DFT results

CH2 adsorbed on α-cristobalite SiO2(101) with 2.4 OSiMe3 and 2.4 OH per nm² (coverage 0.61 per nm², reacted: C2H5 (with CH3 from the surface, on Si)) was studied in HSE06-D3//r²SCAN+rVV10 (remark: not checked against measurements; one of several forms of this termination; other products may be lower), where its ΔE_ads, reactive, from the gas phase (exothermic < 0) equals -4.42 eV.

WF6 adsorbed on fluorinated wurtzite ZnO(0001), with 5.6 bridging F per nm² (coverage 0.92 per nm², reacted: split into WF5 (on O and Zn) and F (on Zn), 1 W-F bond opened) was studied in RPBE-D3//r²SCAN+rVV10 (remark: not checked against measurements; the slab has an unscreened polarization field; other products may be lower), where its ΔE_ads, reactive, from the gas phase (exothermic < 0) equals -1.31 eV.